Simulation summary

Formula & Space group & Case & Method & Remark & Result \\
\hline
Y₃Se₂ & R-3m, rhombohedral & - & r²SCAN+rVV10 & - & ρ_calc 5.37 g/cm^3; energy relative to competing phases -7 meV per atom; cohesive energy 5.33 eV per atom; DOS at the Fermi level 0.49 per eV per atom \\
GaAl2N3 & Cmc21 & - & DFT-r2SCAN & - & ρ_calc 4.28 g/cm^3; energy relative to competing phases 2 meV per atom; cohesive energy 5.37 eV per atom \\
Y3ScS6 & Pnnm & - & DFT-r2SCAN & - & average volume per atom 21 Å³ per atom \\
wurtsalt ZnZrN₂ & - & temperature: 300 & DFT-HSE06 & - & κ_ph at 300 K along the most thermally conductive direction, from the BTE at the HSE06 level 9.42 W/(m K); isotropic average of κ_l at 300 K in the absence of isotopic disorder (HSE06 Boltzmann transport calculation) 9.47 W/(m K); four-phonon scattering rate normalized to the total rate for heat-carrying phonons at 300 K (BTE at the HSE06 level) 8.7 %; Λ_50 at 300 K (phonon BTE, HSE06) 23.0 nm; 300 K lattice thermal conductivity (LTC) along a from the Peierls–Boltzmann equation using HSE06 9.42 W/(m K); BTE-calculated LTC along the b axis at 300 K using HSE06 9.42 W/(m K) \\
CdI2-type zirconium ditelluride & - & - & r²SCAN, for the best-conducting or the mean polarisation & above a zero of ε1 at 0.53 eV that is too damped to count & energy of the lowest-lying plasmon mode for the most conducting or the mean polarization 17.30 eV \\
GaAlSb₂ & R3m, rhombohedral & - & first-order quasi-harmonic phonons in HSE06 (with r²SCAN's k-mesh correction) & - & absolute ratio of negative- to positive-Grüneisen mode contributions to thermal expansion at 300 K (HSE06) 19 % \\
CaAlSiO4F & C2/c & - & DFT-r2SCAN & - & attenuation length at a wavelength of 30.4 nm from time-dependent DFT 17.8 nm; attenuation length at a wavelength of 58.4 nm from time-dependent DFT 6.8 nm; TDDFT reflectance at 30.4 nm 2.05 %; TDDFT reflectance at 58.4 nm 12.8 %; optical penetration depth at 30.4 nm divided by that at 58.4 nm 2.6 \\
LiIn₅S₈ & F-43m, cubic & - & DFT-r2SCAN & - & lattice thermal conductivity along the a axis at 300 K from the Boltzmann transport equation with r2SCAN 3.90 W/(m K); BTE-calculated b-direction phonon thermal conductivity κ_ph at 300 K in r2SCAN 3.90 W/(m K); c-axis κ_lat at 300 K from first-principles Boltzmann transport (r²SCAN) 3.90 W/(m K); phonon MFP at 50% of cumulative κ_L at 300 K from the Boltzmann transport equation with r2SCAN 116.6 nm; κ_L (avg., isotopically pure, 300 K, r2SCAN-BTE) 3.91 W/(m K); four-phonon contribution to the total scattering rate of heat-carrying phonons at 300 K (BTE, r2SCAN) 8.3 % \\
BaHf(BO₃)₂ & R-3c, rhombohedral & - & DFT-r2SCAN & - & electronic contribution to the dielectric constant from r2SCAN 3.20 \\
Li₄CoTeO₆ & C2, monoclinic & - & r²SCAN+U & the magnetic order is undecided & maximum local magnetic moment 2.60 μB; saturation magnetisation μ_0M_s 0.31 T; energy by which FM order is favored over the best competing order 0.0 meV per magnetic atom \\
RhTe₆Cl₃ & R-3c, rhombohedral & - & perturbation theory (r²SCAN) & - & AMSET input high-frequency relative permittivity 9.1 \\
Hf₃Fe₈Zn & R3m, rhombohedral & - & DFT-r2SCAN & - & ρ_calc 10.36 g/cm^3; energy relative to competing phases 42 meV per atom; cohesive energy 4.98 eV per atom; DOS at the Fermi level 0.76 per eV per atom \\
ScTe₅ & Cmcm, orthorhombic & - & DFT-HSE06 & - & formation energy per atom -0.6 eV per atom \\
Sc₂OSe₂ & Pnma, orthorhombic & temperature: 300 & Boltzmann equation in r²SCAN & - & average lattice thermal conductivity at 300 K from the Boltzmann transport equation with r2SCAN 3.58 W/(m K); smallest principal value of the lattice thermal conductivity tensor at 300 K calculated with the r²SCAN functional 1.85 W/(m K); anisotropy factor κ_lat(max)/κ_lat(min) at T = 300 K from the BTE with the r2SCAN meta-GGA 3.35; ⟨Γ/ω⟩ (phonon BTE, r2SCAN, 300 K) 1.92 %; relative coherence contribution to the lattice thermal conductivity at 300 K (BTE, r2SCAN) 7.36 % \\
BiZrO4 & P-1 & - & r²SCAN+rVV10 & - & incompressibility 152 GPa \\
LiSrTa2O6F & Imma & - & DFT-r2SCAN & - & computed bandgap energy 4.2 eV \\